At the DFT (r2SCAN) level, Ni migration by the vacancy mechanism in RuSi (space group Pm-3m) (on Ru's site, paired with a vacancy of Ru) (remark: not checked against measurements) shows a solute–vacancy binding energy (positive = attractive) of 0.29 eV.